When the etch step (*Si)2(*SiF)Si• + C2F6(g) → (*Si)2(*SiF)SiF + CF3(CF2)(g) (the dangling bond taking F from C2F6) on Si(100)-(2×1):F with one F on each dimer atom (1.18 nm² cell) is calculated with RPBE//r²SCAN+rVV10 (remark: not checked against measurements), the ΔE_ads before reaction (negative if bound) is 0.26 eV, the reaction energy from the separated reactants to the separated products is -0.38 eV, the energy of reaction from the isolated reactants to the adsorbed products, without desorption is -0.13 eV and the ΔE_des of the gaseous product is -0.25 eV.
When the ligand transfer F* + HI → I* + HF, which hands I to a top Si atom (originally bonded to 3 O and 1 F) on (101) surface of α-cristobalite SiO₂ with 4.9 F/nm² (1.63 nm² cell) is calculated with ωB97M-V//r²SCAN+rVV10 with a CCSD(T) cluster correction (remark: not checked against measurements), the ΔE_ads before reaction (negative if bound) is -0.24 eV, the reaction energy from the separated reactants to the separated products is 0.77 eV, the energy of reaction from the isolated reactants to the adsorbed products, without desorption is 0.58 eV and the ΔE_des of the gaseous product is 0.19 eV.
When the etch step (*Ge)(*GeH)(*Si)SiH + H2O(g) → (*Ge)(*GeH)SiH(OH) + *SiH (H2O breaking the Si-Si back bond) on Si0.5Ge0.5(100)-(2×1), with one H on each dimer atom (at the Si that starts bonded to H at 1.49, Si at 2.36, Ge at 2.40 and Ge at 2.45 Å, whose 2.36 Å bond breaks, 1.22 nm² cell) is calculated with HSE06-D3(BJ)//r²SCAN+rVV10 (remark: not checked against measurements; one random arrangement of the alloy), the ΔE_ads prior to reaction (< 0 when bound) is -0.24 eV, the E(product) − E(separated reactants) is -0.05 eV and the E(product) − E(separated reactants) at the best site found is -0.11 eV.